Crystal, Space group, System, Method, Remark, Aluminum-27 nuclear quadrupole coupling eQV_zz/h [MHz], Site spin magnetisation (Voronoi-cell integration) [electrons]
wurtzite AlN, P63mc, "vacancy of Al next to interstitial H, charge -1, spin 1/2, about Cs symmetry, nucleus: Al with 4 N at 1.87 to 1.93 Å, 1.87 Å from the atom with the most spin, mean of 2 alike", r2SCAN on HSE06 geometries, -, 6.19, -0.005
α-Al2O3, R-3c, "P on Al's site, charge -3, spin 1/2, about C1 symmetry, nucleus: Al with 3 O at 1.79 Å, 2.31 Å from the atom with the most spin", DD-PBE0 on HSE06 geometries, this charge is never the stable one, 5.39, -0.004